Computed values

amorphous In-Zn mixed oxide with a molar In-to-Zn ratio of 1:2, O atom (bonded to 2 In and 2 Zn; 3.94 Å from the defect) at interstitial H (charge -1; as a hydroxyl; nearest metals Zn at 2.4 Å, Zn at 2.5 Å, In at 2.9 Å, Zn at 3.0 Å and In at 3.1 Å) by r²SCAN (remark: such values missed their lab check; a learned potential made the glass; it may ionize in a larger cell; metals trap two of the electrons, and in HSE06 such forms are almost never as stable as charge +1; includes a lasting rearrangement of the glass) -> C_Q(¹⁷O) 2.54 MHz, quadrupolar asymmetry 0.88
a-In–Ga–Zn–O with cation ratio In:Ga:Zn = 1:2:1, O atom (bonded to 1 In, 1 Ga and 1 Zn; 2.86 Å from the defect) at interstitial H (charge -1; as H on metal; nearest metals Ga at 1.7 Å, In at 2.1 Å, Zn at 3.5 Å, Ga at 3.6 Å and Ga at 3.8 Å) by LAK on r2SCAN geometries (remark: such values missed their lab check; a learned potential made the glass; usually not the lowest form at this charge; includes a lasting rearrangement of the glass) -> C_Q(¹⁷O) 4.94 MHz
amorphous Ga-Zn mixed oxide with a molar Ga-to-Zn ratio of 1:1, O atom (bonded to 1 Ga and 3 Zn; 2.73 Å from the defect) (the lower in coupling of 2 such) at an O vacancy (charge +2; the missing O was bonded to 2 Ga and 2 Zn; nearest metals Ga at 1.8 Å, Ga at 2.0 Å, Zn at 2.1 Å, Zn at 2.6 Å and Zn at 3.4 Å) by HSE06 on r2SCAN geometries (remark: such values missed their lab check; a learned potential made the glass) -> C_Q(¹⁷O) -3.91 MHz
amorphous InGaZnO4, O atom (bonded to 1 In, 1 Ga and 1 Zn; 2.69 Å from the defect) at an O vacancy (charge +2; the missing O was bonded to 3 In; nearest metals In at 2.1 Å, In at 2.2 Å, In at 2.4 Å, Ga at 3.2 Å and In at 3.3 Å) by LAK on r2SCAN geometries (remark: such values missed their lab check; a learned potential made the glass) -> C_Q(¹⁷O) 4.19 MHz
amorphous In-Ga mixed oxide with a molar In-to-Ga ratio of 1:5, O atom (bonded to 3 Ga at 1.79 to 1.98 Å), defect-free, melt-quenched sample 5 by LAK on r2SCAN geometries (remark: such values missed their lab check; a learned potential made the glass; the sign means little, as η is near 1) -> C_Q(¹⁷O) 3.86 MHz
a-In–Ga–Zn–O with cation ratio In:Ga:Zn = 3:2:1, O atom (bonded to 2 In and 1 Ga; 2.86 Å from the defect) at an O vacancy holding one H (charge +1; as H on metal; the missing O was bonded to 4 In; nearest metals In at 2.0 Å, In at 2.2 Å, In at 2.2 Å, In at 2.3 Å and Ga at 3.3 Å) by r²SCAN (remark: such values missed their lab check; a learned potential made the glass) -> C_Q(¹⁷O) 5.22 MHz, quadrupolar asymmetry 0.27
amorphous Ga2O3, O atom (bonded to 3 Ga; 2.86 Å from the defect) at an O vacancy holding one H (charge -1; as H on metal; the missing O was bonded to 3 Ga; nearest metals Ga at 1.4 Å, Ga at 1.5 Å, Ga at 2.6 Å, Ga at 2.8 Å and Ga at 3.4 Å) by r²SCAN (remark: such values missed their lab check; a learned potential made the glass; the structure isn't a minimum in HSE06; metals trap two of the electrons) -> C_Q(¹⁷O) 4.25 MHz, quadrupolar asymmetry 0.73
amorphous In-Ga-Zn oxide (In:Ga:Zn = 1:4:1), O atom (bonded to 1 In, 1 Ga and 1 Zn; 3.48 Å from the defect) at an O vacancy holding one H (charge -1; as H on metal; the missing O was bonded to 3 Ga; nearest metals Ga at 1.6 Å, Ga at 1.7 Å, Ga at 2.1 Å, Ga at 3.4 Å and Ga at 3.5 Å) by HSE06 on r2SCAN geometries (remark: such values missed their lab check; a learned potential made the glass; metals trap two of the electrons, and in HSE06 such forms are almost never as stable as charge +1) -> C_Q(¹⁷O) 5.53 MHz
a-In–Ga–Zn–O with cation ratio In:Ga:Zn = 2:3:1, O atom (bonded to 1 In, 1 Ga and 2 Zn; 2.94 Å from the defect) at an O vacancy holding one H (charge -1; as H on metal; the missing O was bonded to 1 In, 2 Ga and 1 Zn; nearest metals In at 1.6 Å, Ga at 2.0 Å, Ga at 2.1 Å, Zn at 2.7 Å and Ga at 3.5 Å) by LAK on r2SCAN geometries (remark: such values missed their lab check; a learned potential made the glass; it may ionize in a larger cell; metals trap two of the electrons, and in HSE06 such forms are almost never as stable as charge +1) -> C_Q(¹⁷O) -1.02 MHz
amorphous In-Ga oxide (In:Ga = 1:2), O atom (bonded to 1 In and 2 Ga; 3.22 Å from the defect) at an O vacancy (charge 0; the missing O was bonded to 1 In and 2 Ga; nearest metals Ga at 1.7 Å, In at 1.8 Å, Ga at 2.4 Å, Ga at 3.4 Å and Ga at 3.4 Å) by r²SCAN (remark: such values missed their lab check; a learned potential made the glass; it may ionize in a larger cell) -> C_Q(¹⁷O) 4.67 MHz, quadrupolar asymmetry 0.43
amorphous Ga-Zn mixed oxide with a molar Ga-to-Zn ratio of 2:1, O atom (bonded to 2 Ga and 1 Zn; 3.54 Å from the defect) at interstitial H (charge +1; as a hydroxyl; nearest metals Ga at 2.3 Å, Zn at 2.5 Å, Zn at 2.5 Å, Ga at 2.9 Å and Ga at 3.1 Å) by LAK on r2SCAN geometries (remark: such values missed their lab check; a learned potential made the glass) -> C_Q(¹⁷O) 4.99 MHz
amorphous In-Zn mixed oxide with a molar In-to-Zn ratio of 2:1, O atom (bonded to 2 In and 2 Zn; 3.45 Å from the defect) at an O vacancy holding one H (charge +1; as H on metal; the missing O was bonded to 2 In and 1 Zn; nearest metals Zn at 1.8 Å, In at 2.1 Å, In at 2.6 Å, In at 3.7 Å and Zn at 3.8 Å) by r²SCAN (remark: such values missed their lab check; a learned potential made the glass; includes a lasting rearrangement of the glass; the sign means little, as η is near 1) -> C_Q(¹⁷O) -2.65 MHz, quadrupolar asymmetry 0.91
a-In–Ga–Zn–O with cation ratio In:Ga:Zn = 10:1:1, O atom (bonded to 3 In at 2.04 to 2.11 Å), defect-free, melt-quenched sample 6 by r2SCAN with semicore states (remark: such values missed their lab check; a learned potential made the glass) -> C_Q(¹⁷O) 5.52 MHz
amorphous Ga-Zn mixed oxide with a molar Ga-to-Zn ratio of 5:1, O atom (bonded to 2 Ga and 1 Zn; 2.87 Å from the defect) at interstitial H (charge -1; as a hydroxyl; nearest metals Zn at 2.5 Å, Ga at 2.5 Å, Zn at 2.6 Å, Ga at 2.8 Å and Ga at 3.0 Å) by HSE06 on r2SCAN geometries (remark: such values missed their lab check; a learned potential made the glass; metals trap two of the electrons) -> C_Q(¹⁷O) 5.74 MHz
amorphous In-Zn oxide (In:Zn = 1:3), O atom (bonded to 2 In and 2 Zn; 3.41 Å from the defect) at an O vacancy holding one H (charge -1; as H on metal; the missing O was bonded to 1 In and 3 Zn; nearest metals Zn at 1.3 Å, In at 2.0 Å, Zn at 2.1 Å, Zn at 2.3 Å and Zn at 3.1 Å) by r²SCAN (remark: such values missed their lab check; a learned potential made the glass; it may ionize in a larger cell; metals trap two of the electrons, and in HSE06 such forms are almost never as stable as charge +1) -> C_Q(¹⁷O) -1.72 MHz, quadrupolar asymmetry 0.77
amorphous In-Ga oxide (In:Ga = 1:1), O atom (bonded to 3 Ga at 1.83 to 2.00 Å), defect-free, quenched sample 5 by LAK on r2SCAN geometries (remark: such values missed their lab check; a learned potential made the glass) -> C_Q(¹⁷O) 4.82 MHz